[r2SCAN molecular dynamics] β-Si3N4(0001) with 6.0 NH2 and 6.0 NH groups per nm², F-substituted at 6.0 NH2 sites per nm², one impact of a neutral 25 eV Ar atom, incident at 90° to the surface plane, undeflected path 0.14 Å from H and 0.53 Å from N, respectively 0.7 Å above and 0.2 Å below the highest host atom, depth positive below that atom, target temperature 0 K (remark: the total energy wasn't well conserved; one trajectory, not a mean): instantaneous projectile kinetic energy (t = 1.2 fs) = 25.03 eV, instantaneous projectile kinetic energy (t = 7.1 fs) = 24.96 eV, instantaneous projectile kinetic energy (t = 13 fs) = 23.99 eV, instantaneous projectile kinetic energy (t = 20 fs) = 17.39 eV, instantaneous projectile kinetic energy (t = 27.8 fs) = 7.86 eV, instantaneous projectile kinetic energy (t = 28.5 fs) = 7.14 eV
[HSE] Al7BN8 (Cm), iron substituting for aluminum, ordered alloy, Wyckoff position 4b, coordinated by 4 N at an average distance of 1.90 Å (remark: less sure for a partly filled d or f shell; a charge may not be stable; the carriers may be the host's own; the host's gap may be too narrow; this method missed its lab check): ε(2−/1−) − Ev = 4.75 eV, Ec − ε(2−/1−) = 0.30 eV
[HSE06 ΔSCF on r2SCAN+rVV10 geometries] hydroxylated monoclinic ZrO2(-111), with 4.5 bridging OH per nm², Si atom (bonded to O and 3 C) of intact adsorbed SiMe3(OMe), coverage 0.75 per nm² (remark: its lab check passed, but had no case like this; a bond of the surface opens): Si 2p3/2 core ionization energy (relative to the vacuum level of the surface with no adsorbate, calibrated using one experimental peak) = 106.20 eV
[binary-encounter-Bethe (BEB) theory on Hartree-Fock orbitals with an ωB97M-V threshold] gaseous SI2, name: sulfur diiodide (remark: this method missed its lab check): maximum total electron ionization cross section σ_max = 13.8 Å²
[HSE06 on r2SCAN geometries] amorphous InGaZnO4 (a-InGaZnO4), O atom (bonded to 2 In, 1 Ga and 1 Zn; 3.03 Å from the defect) at an O vacancy (charge +2; the missing O was bonded to 2 Ga and 1 Zn; nearest metals Zn at 2.1 Å, Ga at 2.4 Å, Zn at 2.9 Å, Ga at 2.9 Å and In at 3.1 Å) (remark: such values missed their lab check; a learned potential made the glass): oxygen-17 quadrupolar coupling C_Q = -2.92 MHz
[G0W0@ωB97X-D3(BJ)//ωB97X-D3(BJ)] gaseous Cu(nacnac)(NH3), name: ammine(N,N'-dimethyl-2,4-pentanediiminato)copper (remark: not checked against measurements): binding energy of occupied level 19, counted from the highest, with levels of like energy grouped = 15.5 eV, binding energy of occupied level 20, counted from the highest, with levels of like energy grouped = 16.2 eV, binding energy of occupied level 21, counted from the highest, with levels of like energy grouped = 17.6 eV, binding energy of occupied level 22, counted from the highest, with levels of like energy grouped = 17.8 eV, binding energy of occupied level 23, counted from the highest, with levels of like energy grouped = 20.4 eV, binding energy of occupied level 24, counted from the highest, with levels of like energy grouped = 21.4 eV
[r2SCAN ΔSCF on r2SCAN+rVV10 geometries] clean Cu(100) surface, Cl atom (bonded to Si, and to Cu of the surface) of intact adsorbed SiMe3Cl, adsorbed at a surface density of 0.99 × 10¹⁴ per cm² (remark: its lab check passed, but had no case like this): EB(Cl 2p3/2) (EF = 0, calibrated to one experimental line) = 199.94 eV
[LAK on r2SCAN geometries] amorphous 2:1:2 indium-gallium-zinc oxide, O atom (bonded to 1 In, 1 Ga and 2 Zn; 3.71 Å from the defect) at an O vacancy holding one H (charge +1; as H on metal; the missing O was bonded to 2 In and 1 Zn; nearest metals In at 2.0 Å, Zn at 2.1 Å, In at 2.1 Å, Zn at 2.9 Å and Ga at 3.6 Å) (remark: such values missed their lab check; a learned potential made the glass): oxygen-17 quadrupolar coupling C_Q = -1.10 MHz
[HSE06 on r2SCAN geometries] amorphous 5:1:6 indium-gallium-zinc oxide, Zn atom (bonded to 5 O at 2.01 to 2.17 Å), no defects, quench #6 (remark: such values missed their lab check; a learned potential made the glass): ⁶⁷Zn quadrupolar coupling constant C_Q = 14.9 MHz
[HSE06 (partly with r2SCAN force constants) + T-matrix and Boltzmann transport] monoclinic HfO2, fluorine interstitial, charge state -1, free-carrier scattering neglected, defect concentration 1 × 10²⁰ cm⁻³, T = 300 K, RTA (remark: the same calculation in r2SCAN missed its lab check on dopants that give free carriers; the defect's scattering is probably a little low; the host's anharmonic force constants fit less well than usual): frequency up to which the spectral thermal conductivity integrates to 50% of κ_lat = 2.2 THz, phonon mean free path (MFP) at which cumulative κ reaches 50% of the total = 34 nm
[ωB97X-D3(BJ)] the gas-phase protolysis Pt(CH3)Cl(CO)2 + HCl → PtCl2(CO)2 + CH4: Pt-Cl distance (new bond, first product) = 2.28 Å, Mayer bond order of the new Pt-Cl bond in the first product = 0.81, q_Hirshfeld(Pt) in product 1 = 0.33 e, interatomic distance R(H-C) of the newly created bond in the second product = 1.10 Å, BO_Mayer(H–C) of the new bond in product 2 = 1.00
[DFT-LDA] Hf0.5Zr0.5O2:(Sc,Cl) in the polar Pca2₁ phase, 6.25% cation-site Sc and 3.12% anion-site Cl, zero stress, one Hf15Zr15Sc2O62Cl2 special quasirandom structure (SQS) (remark: not checked against measurements): unit-cell dimension a = 5.222 Å, b = 5.020 Å, c-axis length = 5.034 Å
[r²SCAN] amorphous oxide of In and Zn in the atomic ratio 1:5, Zn atom (bonded to 4 O; 2.82 Å from the defect) at an O vacancy with one H 2.3 Å away (charge -1; as H on metal; the missing O was bonded to 1 In and 4 Zn; the metals nearest to the vacant site are Zn at 1.5 Å, Zn at 1.7 Å, Zn at 2.0 Å, Zn at 2.4 Å and In at 2.4 Å) (remark: such values missed their lab check; a learned potential made the glass; it may ionize in a larger cell; metals trap two of the electrons, and in HSE06 such forms are almost never as stable as charge +1): ⁶⁷Zn quadrupolar coupling constant C_Q = -9.1 MHz, quadrupolar asymmetry = 0.48
[r2SCAN+rVV10] adsorbed Pt monomer on ML 1T-HfS2: shortest adatom–S bond length at the global-minimum site = 2.33 Å, perpendicular height over the clean surface's highest atom, in the most favorable site = 0.55 Å, q_Bader at the most stable adsorption site = -0.20 e, magnitude of the Hirshfeld atomic spin population N↑ − N↓ of the adatom at the minimum-energy site = 0.00 μ_B
[r²SCAN] amorphous 2:3:1 indium-gallium-zinc oxide, Ga atom (bonded to 5 O; to 4 O without the defect; 3.67 Å from the defect) at interstitial H (charge -1; as H on metal; nearest metals Zn at 1.6 Å, Ga at 1.7 Å, Ga at 3.2 Å, Ga at 3.5 Å and Zn at 3.6 Å) (remark: such values missed their lab check; a learned potential made the glass; usually not the lowest form at this charge): gallium-71 quadrupolar coupling C_Q = -10.5 MHz, quadrupolar asymmetry = 0.75
[DD-PBE0 on HSE06 geometries] diamond-cubic Ge, pair made of a substitutional indium atom and a vacancy, at the measured lattice, charge -2, spin 1/2, about C2h symmetry, nucleus: Ge with 3 Ge at 2.45 to 2.50 Å and 1 In at 2.86 Å, with the most spin, mean of 4 alike (remark: probably depends on the cell's size; sensitive to the k-mesh): integrated spin magnetization in the atom's Voronoi volume = 0.083 electrons
[rev-vdW-DF2] the reaction Al(CH3)3* → Al(CH3)2* + CH3* on Al-terminated γ-TiAl(110) precovered with 8.8 Cl per nm², 1.37 nm² cell (remark: this method missed its lab check on clean surfaces' barriers; the layer has a lower arrangement that the search missed; the surface itself rearranges; counts from the reactant's rearranged layer; the search may have missed a lower arrangement of the layer; may include a further rebuilding of the surface; the layer is metastable; any barrier to entering the layer is left out): transition-state energy referenced to the vapor-phase reactant = -0.34 eV
[r2SCAN+rVV10] La-doped antipolar orthorhombic Pbca HfO2 with 6.25% La on the cation sites and 1.56% charge-compensating O vacancies on the O sites, lattice-matched to the polar phase's (001) plane under -2% biaxial strain, own minimum-energy orientation, cation disorder from a single Hf30La2O63 SQS (remark: not checked against measurements): computed bandgap energy (counting any defect levels) = 4.14 eV
[HSE06-D3(BJ)//r2SCAN+rVV10] H/4H-SiC(000-1) at a coverage of one H on every surface C site, etch step (*Si)3CH + F2(g) → (*Si)2CHF + *SiF (F2 breaking the C-Si back bond), cell area 0.98 nm² (remark: not checked against measurements; on the hexagonally stacked one of this polytype's two terraces): reaction energy ΔEr (product relative to isolated reactants) = -1.98 eV
[GGA-PBEsol] a 2-atom Zn cluster on Ag(111), lowest form found, unreacted with the surface (remark: the same calculation in r2SCAN+rVV10 missed its lab check): binding energy per atom relative to isolated adatoms (positive = bound) = 0.02 eV, energy to remove one atom from the cluster as an isolated adatom = 0.04 eV, formation energy per metal atom (reference: bulk metal) = 0.46 eV, E_bind per atom, free-atom reference (positive = stable) = 1.13 eV
[r2SCAN-D4/SMD//B3LYP-D4] H3PO4-mediated Hf–O bond scission in the HfO2 model cluster Hf(OH)3-OHf(OH)3 in water, microsolvated by 3 extra waters, 1 mol/L etchant, metal binds the entering ligand first (remark: this method missed its lab check; the change with temperature is unreliable; the metal has fewer neighbors than in many solids, so may react far more easily than its film; the metal may hold too few waters; ωB97M-V's barriers on metals are below measured ones; forms with a further bridge, which can be much lower, were left out): log10 of the pseudo-first-order Eyring rate constant per bond in s⁻¹ at 80 °C and 1 mol/L etchant = 5.7
[rev-vdW-DF2] CF3C(O)2CHC(CF3)O(a) → CHC(CF3)O(a) + CF3C(O)O(a) on the rhodium (100) surface (remark: this method missed its lab check): energy barrier for the surface reaction from the adsorbed initial state = 0.61 eV
[DD-r2SCAN] zincite (ZnO), rhenium substituting for zinc, total magnetization (μB): 2 for q = +3, 3 for q = +2 (remark: from an extrapolated curve; such barriers missed their lab check, and real ones can be far lower): classical electron trapping barrier from configuration-coordinate potential energy curves, defect charge +3 before capture = 0.04 eV, activation barrier for capture of an electron at charge +3, Marcus model = 0.04 eV, ΔEb for h⁺ capture (Marcus), initial charge state +2 = 0.14 eV
[r2SCAN on HSE06 geometries] w-AlN, pair made of zirconium substituting for aluminum and an aluminum vacancy, charge -1, spin 1/2, about C1 symmetry, nucleus: Al with 4 N at 1.87 to 1.90 Å, 1.87 Å from the atom with the most spin (remark: the isotropic part lacks core polarization): ²⁷Al isotropic hyperfine coupling constant = -29.5 MHz, ²⁷Al anisotropic hyperfine constant b (A∥ = a + 2b) = 0.79 MHz
[r2SCAN with a full core hole] amorphous oxide of In and Ga in the atomic ratio 1:5, mean spectrum of 8 random O atoms, pristine, quenched model 8, 1 eV broadening, energies calibrated against the measured ZnO peak (remark: not checked against measurements; a learned potential made the glass): height of the only peak in the O K-edge absorption cross-section = 1.10 Mb
[DD-PBE0 on HSE06 geometries] wurtzite GaN, pair made of indium substituting for gallium and manganese substituting for gallium, charge 0, spin 2, about Cs symmetry, nucleus: N with 3 Ga at 1.94 Å and 1 Mn at 2.03 Å, 2.03 Å from the atom with the most spin: ¹⁴N isotropic hyperfine coupling constant = 3.56 MHz, dipolar hyperfine coupling T of ¹⁴N (A∥ = A_iso + 2T) = 0.71 MHz, ¹⁴N NQCC = -1.19 MHz, integrated spin magnetization in the atom's Voronoi volume = 0.073 electrons
[r2SCAN+rVV10] a free-standing (100) film of 6 cation layers cut from polar orthorhombic (Pca21) HfO2, polar axis c, 1×2 cell, bare, doped with 1 Ca for Hf and 1 O vacancy per 51 Å² cell, dopants in the middle layers (remark: not checked against measurements; the doped film is only metastable; includes a rearrangement of a face): dopant solution energy per Ca atom, rock-salt CaO consumed and monoclinic HfO2 released = 1.396 eV per Ca, absolute change in vacuum-level offset upon doping = 0.53 eV
[rev-vdW-DF2] the reaction C2H6* → C2H5* + H* on Al/Cu-terminated θ-CuAl2(101): C-H separation at the saddle point for the dissociating bond = 1.64 Å, ν‡ (magnitude of the imaginary frequency, fixed slab) = 963 cm-1, transition-state net Bader charge of the adsorbate = -0.54 e, change in forward activation energy on including zero-point energy = -0.18 eV
[HSE] hexagonal BN, pair made of carbon substituting for boron and the hydrogen interstitial, at the measured lattice, charge +1, spin 1/2, about C3v symmetry, nucleus: N with 1 C at 1.43 Å and 2 B at 1.47 Å, 2.03 Å from the atom with the most spin, mean of 3 alike (remark: this charge is never the stable one): smallest-magnitude principal value of the ¹⁴N hyperfine tensor = 1.86 MHz, intermediate-magnitude principal value of the ¹⁴N hyperfine tensor = 2.15 MHz, ¹⁴N hyperfine A-tensor eigenvalue with the largest absolute value = 28.5 MHz, core-polarization correction to the ¹⁴N Fermi-contact hyperfine coupling = -8.70 MHz
[G0W0@ωB97X-D3(BJ)//ωB97X-D3(BJ)] gaseous Si(allyl)F3, name: (allyl)trifluorosilane: binding energy of occupied level 7, counted from the highest, with levels of like energy grouped = 16.0 eV, binding energy of occupied level 8, counted from the highest, with levels of like energy grouped = 16.0 eV, binding energy of occupied level 9, counted from the highest, with levels of like energy grouped = 16.7 eV, binding energy of occupied level 10, counted from the highest, with levels of like energy grouped = 16.8 eV, binding energy of occupied level 11, counted from the highest, with levels of like energy grouped = 17.4 eV, binding energy of occupied level 12, counted from the highest, with levels of like energy grouped = 18.2 eV
[DD-PBE0 on HSE06 geometries] bixbyite In2O3 (Ia-3), pair made of aluminum substituting for indium and nitrogen substituting for oxygen, +2 charge state, spin-1/2, at the In site with 6 O neighbors at an average distance of 2.19 Å, near-C1 symmetry: total net spin on aluminum atoms = 0.00 electrons, total net spin on indium atoms = 0.02 electrons, total net spin on nitrogen atoms = 0.71 electrons, total net spin on oxygen atoms = 0.27 electrons
[r²SCAN] amorphous 3:2:1 indium-gallium-zinc oxide, Ga atom (bonded to 4 O; 2.51 Å from the defect) at interstitial H (charge -1; as a hydroxyl; nearest metals Ga at 2.3 Å, Ga at 2.5 Å, In at 2.6 Å, In at 3.1 Å and In at 3.2 Å) (remark: such values missed their lab check; a learned potential made the glass; metals trap two of the electrons, and in HSE06 such forms are almost never as stable as charge +1; includes a lasting rearrangement of the glass): gallium-71 quadrupolar coupling C_Q = 18.6 MHz, quadrupolar asymmetry = 0.84